First-principles data

* monoclinic Si3O4BrCl3 (C2): r2SCAN theoretical density 1.94 g/cc, energy relative to the most stable decomposition products 21 meV/atom, atomisation energy per atom 5.00 eV per atom
* AlPO4 (R-3m): r2SCAN+rVV10 theoretical density 2.28 g/cc, energy relative to the most stable decomposition products 43 meV/atom, atomisation energy per atom 5.96 eV per atom; vs expt.: AlPO4 (berlinite, P3121): density 2.56 g/cm³
* NiWN2 (P-6m2): PBE theoretical density 10.00 g/cc, atomisation energy per atom 6.02 eV per atom, N(E_F) 0.92 per eV per atom
* tetragonal ScFeGa5 (P4/mmm): r2SCAN theoretical density 6.58 g/cc, atomisation energy per atom 3.63 eV per atom, N(E_F) 0.256 per eV per atom
* tetragonal Cs4Mn3F13 (P4/mmm): r2SCAN theoretical density 4.44 g/cc, atomisation energy per atom 4.16 eV per atom
* triclinic TlSbSe2 (P-1): r2SCAN+rVV10 theoretical density 6.92 g/cc, energy relative to the most stable decomposition products 13 meV/atom, atomisation energy per atom 3.01 eV per atom
* tetragonal Rb2MnPdF6 (P4/mmm): r2SCAN+U theoretical density 4.77 g/cc, energy relative to the most stable decomposition products 44 meV/atom
* hexagonal ZrPdAl (P-62c): r2SCAN theoretical density 7.03 g/cc, energy relative to the most stable decomposition products -27 meV/atom, atomisation energy per atom 5.26 eV per atom, N(E_F) 0.49 per eV per atom
* triclinic (H3O)Na2(HSO4)(SO4)·H2O (P1): r2SCAN theoretical density 2.01 g/cc, energy relative to the most stable decomposition products 22 meV/atom, atomisation energy per atom 3.95 eV per atom; vs expt.: NaHSO4(H2O) (monoclinic, Cc): density 2.1 g/cm³
* AgMnTe2 (I-42d): PBE theoretical density 5.63 g/cc, energy relative to the most stable decomposition products 88 meV/atom, atomisation energy per atom 2.88 eV per atom, N(E_F) 0.43 per eV per atom
* cubic Cs2PdF6 (Fm-3m): PBE theoretical density 4.08 g/cc, energy relative to the most stable decomposition products -113 meV/atom, atomisation energy per atom 3.50 eV per atom
* cubic CsSnAs (P-43m): r2SCAN+rVV10 theoretical density 4.87 g/cc, atomisation energy per atom 2.86 eV per atom
* La2PtI2 (R-3m): r2SCAN+rVV10 theoretical density 6.86 g/cc, atomisation energy per atom 4.99 eV per atom, N(E_F) 0.219 per eV per atom
* orthorhombic KNaP3 (Fmmm): r2SCAN+rVV10 theoretical density 2.15 g/cc, energy relative to the most stable decomposition products 17 meV/atom, atomisation energy per atom 3.03 eV per atom
* orthorhombic La3Os (Pnma): r2SCAN theoretical density 8.04 g/cc, energy relative to the most stable decomposition products 21 meV/atom, atomisation energy per atom 5.14 eV per atom, N(E_F) 1.11 per eV per atom
* monoclinic MnFeVO6 (P2_1): r2SCAN+U theoretical density 4.85 g/cc, energy relative to the most stable decomposition products 59 meV/atom